First-principles data

r2SCAN+rVV10//rev-vdW-DF2 run on AlCl* on Al-terminated Al3Ta(110) (remark: the same calculation in rev-vdW-DF2 missed its lab check on binding energies; some starts fell apart, so it may be short-lived) finished: harmonic Gibbs free energy of adsorption at 10 Pa and 200 °C = -0.68 eV, harmonic Gibbs free energy of adsorption at 10 Pa and 300 °C = -0.45 eV, harmonic Gibbs free energy of adsorption at 10 Pa and 400 °C = -0.21 eV
HSE06 + Boltzmann transport with a constant mean free path run on LaOs2 (space group P63/mmc), r2SCAN structure (remark: the same calculation in r2SCAN missed its lab check) finished: apparent charge-carrier density from the modulus of the mean Hall constant at 295 K = 12.3 ×10²² cm⁻³, Hall mobility at 295 K normalized to a 1 nm mean free path = 0.367 cm² V⁻¹ s⁻¹
HSE06-D3(BJ)//r2SCAN+rVV10 run on Si(111), with one H on each top Si atom, reaction Si-H* + AlMe3 → Si-AlMe2* + CH4 (ligand exchange on a hydrogen-ended surface), 1.15 nm² cell (remark: not checked against measurements) finished: initial-state adsorption energy ΔE_ads (negative if energetically favourable) = -0.56 eV, ΔE_rxn (separated reactants → separated products) = -0.86 eV, energy change on going from infinitely separated reactants to surface-bound products, before any desorb = -1.05 eV, energy change on desorption of the product molecule (adsorbed → gas) = 0.19 eV
LAK + Landauer transport run on Zn substituting for Ru at the Σ5 (310)[001] symmetric tilt grain boundary in CsCl-type RuAl, 1.18 solute atoms per nm² (remark: the same calculation in r2SCAN missed its lab check on pure metals' clean boundaries; may not be converged) finished: ΔRA relative to the clean boundary = -0.23 fΩ m², specific resistance = 2.34 fΩ m², mean reflection coefficient for electrons = 75.3 %, Landauer conductance per unit cross-sectional area = 0.3213 ×10¹⁵ S/m²